Calculated properties

bcc Mo Σ3 (111)[1-10] symmetric tilt grain boundary containing Fe solute, one impurity atom per 0.69 nm²; DFT (PBEsol) (remark: only its sign in r2SCAN was checked against measurements); Δ(2γ_int) per solute atom in the Rice-Wang model, solute at its most stable site on either fracture surface (negative = embrittling): 0.59 eV
P substituting for Co at the coincidence interface of Si-terminated CoSi2(111) with two sheets of graphene, one solute in every 1.10 nm², 3:7 surface cells coincident, 10.9° twist, graphene lattice strained by 0.1% and 0.1%; RPBE+D4 (remark: the same calculation in r2SCAN missed its lab check; an idealized interface, with no sites tried inside the graphene); Rice-Wang ΔW_sep per solute, solute retained on the cleaved CoSi2 surface (< 0 embrittling): 0.09 eV
interstitial H at the coincidence interface of tetragonal MoSi2(110) with Ti-terminated TiN(111), A = 0.71 nm² per solute, coincidence lattice of 4:9 surface meshes, azimuthal rotation 0.1°, TiN strained by 0.9% and 0.6%; DFT (PBEsol) (remark: the same calculation in r2SCAN missed its lab check; an idealized interface, with no sites tried inside the TiN; the conductor would break within itself first); Rice-Wang ΔW_sep per solute, solute retained on the cleaved TiN surface (< 0 embrittling): -1.14 eV
Si at the Σ5 (001) twist GB in fcc Cu, one impurity atom per 0.64 nm²; RPBE (remark: only its sign in r2SCAN was checked against measurements); Δ(2γ_int) per solute atom in the Rice-Wang model, solute at its most stable site on either fracture surface (negative = embrittling): -0.04 eV
Cl on the Ni site at the coincidence interface between NiAl(110) and Ta-terminated TaN(0001) in the WC structure, A = 1.51 nm² per solute, coincidence lattice of 13:20 surface meshes, azimuthal rotation 16.1°, TaN strained by 1.5% and -0.6%; r2SCAN meta-GGA (remark: this method missed its lab check; an idealized interface, with no sites tried inside the TaN; the host has moments that may be an artifact; the conductor would break within itself first); Rice-Wang ΔW_sep per solute, solute retained on the cleaved NiAl surface (< 0 embrittling): -3.47 eV; ΔW_sep/A, solute on the NiAl fracture surface: -0.37 J m⁻²
RuAl (CsCl prototype), Σ3 (112)[1-10] symmetric tilt grain boundary, Co on Al site, one impurity atom per 0.87 nm²; RPBE (remark: not checked against measurements); Δ(2γ_int) per solute atom in the Rice-Wang model, solute at its most stable site on either fracture surface (negative = embrittling): 0.26 eV
Zn replacing Si at the (110) twin boundary in NiSi with the MnP structure, one impurity atom per 0.68 nm²; DFT (PBEsol) (remark: not checked against measurements; the fracture surfaces are metastable); Δ(2γ_int) per solute atom in the Rice-Wang model, solute at its most stable site on either fracture surface (negative = embrittling): 0.00 eV
Zn at the coincidence interface of Rh(111) with β-Si3N4(0001), one solute atom per 1.56 nm², matched at 25:3 surface cells, rotated by 30°, Si3N4 strained by 2% and 2%; r2SCAN meta-GGA (remark: this method missed its lab check; an idealized interface, with no sites tried inside the Si3N4; the host has moments that may be an artifact; includes a transfer of charge that parted faces wouldn't have); Rice-Wang ΔW_sep per solute, solute retained on the cleaved Si3N4 surface (< 0 embrittling): 0.96 eV; ΔW_sep/A, solute on the Si3N4 fracture surface: 0.10 J m⁻²
interstitial C at the coincidence interface of Si-terminated NiSi2(111) with Si-terminated 3C-SiC(111), one solute atom per 1.13 nm², matched at 9:13 surface cells, rotated by 13.9°, SiC strained by 2.9% and 2.9%; DFT (PBEsol) (remark: the same calculation in r2SCAN missed its lab check; an idealized interface, with no sites tried inside the SiC; the conductor would break within itself first); Rice-Wang ΔW_sep per solute, solute retained on the cleaved NiSi2 surface (< 0 embrittling): 0.24 eV
Zr at the coincidence interface of Cu(111) with β-Si3N4(0001), one solute atom per 0.50 nm², matched at 9:1 surface cells, rotated by 0°, Si3N4 strained by -0.3% and -0.3%; r2SCAN meta-GGA (remark: this method missed its lab check; an idealized interface, with no sites tried inside the Si3N4; the conductor would break within itself first; the fracture surfaces are metastable; includes a transfer of charge that parted faces wouldn't have); Rice-Wang ΔW_sep per solute, solute retained on the cleaved Si3N4 surface (< 0 embrittling): -1.12 eV; ΔW_sep/A, solute on the Si3N4 fracture surface: -0.36 J m⁻²
S segregated at the Σ3 (111)[1-10] symmetric tilt grain boundary in fcc Rh, one impurity atom per 0.75 nm²; DFT (PBEsol) (remark: only its sign in r2SCAN was checked against measurements); Rice-Wang change in work of separation per solute atom, solute left in its as-cleaved position (negative if embrittling): -1.89 eV
chromium impurity at the (10-12)[1-210] symmetric tilt boundary in hexagonal close-packed ruthenium, one impurity atom per 0.69 nm²; RPBE (remark: only its sign in r2SCAN was checked against measurements); Rice-Wang change in work of separation per solute atom, solute left in its as-cleaved position (negative if embrittling): 0.41 eV